Calculated properties

formula	symmetry	method	result
ReCsH2Cl8	P-1	r²SCAN+rVV10	valence-band separation Ev1 − Ev2 within the VBM spin channel 0.03 eV
BiYO3	C2/c	r²SCAN shifted to the HSE06 gap	n(0) 2.10; ion-clamped dielectric constant 4.40; refractive index n (λ = 589 nm) 2.16; static electronic birefringence 0.050; birefringence at a wavelength of 589 nm 0.060; Abbe's number 25
monazite-type calcium selenate	P2_1/c	r2SCAN	density of states effective mass for electrons 0.56 m_0; effective density of states for electrons at T = 300 K 1.1e+19 cm⁻³; energy distance from the lowest conduction band to the next 1.11 eV; hole effective mass 9.3 m_0; valence band DOS mass 9.6 m_0; NV (300 K) 7.5e+20 cm⁻³
ZnAg2I3Br	Pmn2_1	r²SCAN+rVV10	energy above the convex hull 26 meV/atom; atomisation energy per atom 2.47 eV atom⁻¹; mass density 5.31 g/cm³; spin-orbit-corrected formation energy per atom -0.475 eV atom⁻¹
MgK2GeSe4	I-42m	r²SCAN+rVV10	effective hole mass parallel to the ab plane 0.86 m_0; hole effective mass along the c axis 1.6 m_0
CuNdSrSe2S	Cmcm	r²SCAN shifted to the HSE06 gap	RI at 589 nm (along a) 2.81; n (E ∥ b, λ = 589 nm) 2.73; refractive index n in the crystallographic c direction at λ = 589 nm 2.77
Au4AgSr	F-43m	r2SCAN	number of electrons in occupied 4d states per Ag atom 9.9; occupied Ag 4d band centre relative to EF -4.56 eV; number of electrons in occupied 5d states per Au atom 9.8; occupied Au 5d band centre relative to EF -4.80 eV
MnMgY2O6	C2/m	r²SCAN+U	K/μ 2.18; longitudinal sound velocity vL 7.10 km s⁻¹; shear sound velocity 3.79 km s⁻¹; Debye velocity 4.23 km s⁻¹; Debye temperature 568 K; glass limit of κ_lat 1.7 W/(m K)
Ga6Rh5Co	Immm	r2SCAN	average atomic basin volume of cobalt from Bader analysis 12.1 Å3; average atomic basin volume of rhodium from Bader analysis 16.3 Å3; average atomic basin volume of gallium from Bader analysis 11.0 Å3
Sr6TeSe5	C2/m	r²SCAN+rVV10	modulus of rigidity (G) 29.2 GPa; E 72.0 GPa; Poisson's coefficient ν 0.23; mass density 4.61 g/cm³; bulk modulus (K) 44.6 GPa; universal anisotropy factor AU 0.72
Sn2Pt2La	P2_1/m	r2SCAN	unscreened intraband plasma energy 4.20 eV; minimum unscreened plasma energy over polarizations 2.88 eV; first (lowest) plasmon energy 12.40 eV; −ε′/ε″ (633 nm) 0.21; solar absorptance at zero transmittance 42 %; luminous transmittance T_lum for a 10 nm thin film 34 %
NiMg3Y4	P4/mmm	r2SCAN	calculated Eg 0.0 eV
SnAlCuS4	Imma	r2SCAN	me*[001] 0.60 m_0; electron effective mass along the a axis 0.72 m_0; electron m* (∥ b) 0.99 m_0
Zn2Pd2Ca	I4/mmm	r2SCAN	11 component of the elastic stiffness tensor in Voigt notation 118 GPa; 12 component of the elastic stiffness tensor in Voigt notation 57.0 GPa; 13 component of the elastic stiffness tensor in Voigt notation 78.0 GPa; 33 component of the elastic stiffness tensor in Voigt notation 155 GPa; 44 component of the elastic stiffness tensor in Voigt notation 26.0 GPa; 66 component of the elastic stiffness tensor in Voigt notation 29.8 GPa
GaInAg2Ba	Imm2	r2SCAN	unscreened intraband plasma energy 4.33 eV; minimum unscreened plasma energy over polarizations 4.07 eV; first (lowest) plasmon energy 9.95 eV; −ε′/ε″ (633 nm) 0.45; solar absorptance at zero transmittance 39 %; luminous transmittance T_lum for a 10 nm thin film 26 %
TaPd6Ga	P4/mmm	r2SCAN	number of electrons in occupied 5d states per Ta atom 3.6; occupied Ta 5d band centre relative to EF -3.82 eV; number of electrons in occupied 4d states per Pd atom 9.2; occupied Pd 4d band centre relative to EF -3.50 eV; number of electrons in occupied 4s states per Ga atom 1.3; occupied Ga 4s band centre relative to EF -6.63 eV